| crystal | space group | case | method | remark | V/N [Å³/atom] |
|---|---|---|---|---|---|
| BaO | P63mc | - | r²SCAN+rVV10 | - | 24 |
| GaNb | Cmcm | - | r2SCAN | - | 16 |
| AlB2N2P | I-4m2 | - | LDA | - | 9 |
| CuNiAs | F-43m | - | r2SCAN | - | 14 |
| Ca2Mg3Cu | R-3m | - | AM05 | - | 25 |
| LiAg2AlF6 | Fm-3m | - | PET-MAD-S 1.6 (machine-learned potential) | - | 11 |
| Nb2TaN3 | P4/mmm | - | optB86b-vdW | - | 13 |
| MnCo2Ge | Fm-3m | at 10 GPa | HISS | - | 11 |
| Ag4CuGaAs | P4/mmm | - | HISS+SOC | doubtful: it relaxed to a cell whose proportions differ from the given one's by over 8% | 18 |
| TiFe5 | F-43m | at 5 GPa | optB88-vdW | - | 12 |
| Nb4Ta3 | I4/mmm | - | WC | - | 18 |
| VMnIrNi | Pmmm | +2% uniaxial strain along [100] | MACE-MPA-0 (machine-learned potential) | - | 13 |